| crystal | symmetry | system | functional | remark | result |
|---|---|---|---|---|---|
| Ba4Cu2O3Se3 | Cm, no. 8 | - | MACE-MPA-0 (machine-learned potential) | doubtful: it relaxed to a cell whose proportions differ from the given one's by over 8%; without LO-TO splitting | highest optical phonon frequency at Γ 502 cm^-1 |
| Ca3HfTi2O9 | P-3m1 | on the lattice of Sr3HfTi2O9 | r2SCAN | - | directionally averaged hole effective mass (harmonic mean) 1.331 m0 |